First-principles data

The (001) facet of In$_{2}$MoO$_{6}$ (space group P4$_{2}$/mnm) (4.8 Å slab) was studied in PBEsol, where its electron affinity equals 4.3 eV.
Within LDA, a sheet of bismuth(III) bromide (space group C2/m) (number of layers: 2) is found to have an electron affinity of 4.3 eV.
Within PBEsol, the (010) facet of cobalt diarsenide (space group P2$_{1}$/c) (5.8 Å slab) is found to have an electron affinity of 4.7 eV.
The (110) facet of chalcopyrite MgSnAs$_{2}$ (4.3 Å slab) was studied in PBE+D3, where its electron affinity equals 4.1 eV.
Within LDA, a sheet of ordered BiSbTe$_{2.5}$Se$_{0.5}$ (space group Cm) (number of layers: 2) (remark: doubtful) is found to have an electron affinity of 4.9 eV.
Within PBE+D4, the (0001) facet of alpha-gallium sesquioxide (space group R-3c) (13.4 Å slab) is found to have an electron affinity of 4.1 eV. Experimentally, Ga2O3 (β) has an electron affinity of 4 eV (bulk).
Within SCAN, the (010) facet of ordered In$_{0.6}$Al$_{0.4}$P$_{0.8}$Sb$_{0.2}$ (space group Cm) (6.2 Å slab) is found to have an electron affinity of 4.7 eV.
A sheet of PbO (space group P4/nmm) (2 layers) was studied in rVV10, where its electron affinity equals 2.6 eV.
The (010) facet of monoclinic hafnium(IV) oxide (space group P2$_{1}$/c) (10.3 Å slab) was studied in optB88-vdW, where its electron affinity equals 1.7 eV. In the lab, HfO2 (phase not stated) shows an electron affinity of 2.7 eV.
Within PW91, a sheet of ordered PtS$_{0.5}$SeTe$_{0.5}$ (space group P3m1) (thickness 1 layer) (remark: doubtful) is found to have an electron affinity of 4.9 eV.
Within PBEsol, the (010) surface of SrCaCd4Sb4 (space group C2/m) (4.7 Å film) is found to have an electron affinity of 3.3 eV.
A sheet of BiSbSTe$_{2}$ (space group C2/m) (thickness 1 layer) was studied in PBE0@PBE, where its electron affinity equals 3.9 eV.